aluminum-doped 4H-SiC with a doping concentration of 10^19 cm⁻³, grown at 1900 °C, an anion share of 1 and a hydrogen pressure of 10^−1 bar / r2SCAN (remark: hydrogen from H2 or its compound with the anion, whichever gives it the lower chemical potential) / log₁₀(p/cm⁻³): 18.25 / acceptor level E_A: 0.160 eV / log10 of the compensating charge density in cm⁻³: 13.12 / supersaturation of the dopant: -1.15 eV